formula & system & method & remark & layer-projected weight of the conduction band minimum (CBM) on layer 1 from the bottom [%] & layer-projected weight of the conduction band minimum (CBM) on layer 2 from the bottom [%] & layer-projected weight of the conduction band minimum (CBM) on layer 3 from the bottom [%] & layer-projected weight of the conduction band minimum (CBM) on layer 4 from the bottom [%] \\
\hline
4L-MoSe$_2$ (AbA BcB CaC AcA) & bottom-up stacking notation, uppercase anions & HSE06 on r2SCAN+rVV10 geometries & not checked against measurements & 23 & 39 & 28 & 11 \\
a 4-layer stack of WS2 in AbA CaC AcA CbC stacking & sites lettered from the bottom, anions in capitals & r2SCAN+rVV10 & not checked against measurements & 10 & 40 & 40 & 10 \\